Calculated properties

## intermetallic Fe3Ni5 (Pmm2, #25)
TPSS results
theoretical VBM–CBM gap: 0.00 eV

## GaScAl2O6 (Imm2)
DFT (LDA) results
theoretical VBM–CBM gap: 2.60 eV

## PtFe (Pm-3m), on the lattice of CoFe
DFT-PBE results
theoretical VBM–CBM gap: 0.00 eV
expt.: unstrained PtFe (P4/mmm): band gap 0 eV (metallic, no gap)

## barium calcium hafnium oxide (Ba2CaHf3O9) (P4/mmm, #123)
LAK results
theoretical VBM–CBM gap: 4.34 eV

## Na2TiMoO6 (R3), +3% biaxial strain in the (0001) plane, other dimensions held
rev-vdW-DF2 results
theoretical VBM–CBM gap: 2.12 eV

## ordered Rb0.5Li0.5PbCl3 (P4/mmm, #123)
DFT-HSE06 results
theoretical VBM–CBM gap: 2.25 eV

## ordered Mo0.75W0.25S2 (Imm2, #44)
PBE+D3(BJ) results
theoretical VBM–CBM gap: 0.80 eV

## Zr2TiGeO8 (Cm, #8), at 5 GPa
B3LYP results
theoretical VBM–CBM gap: 5.13 eV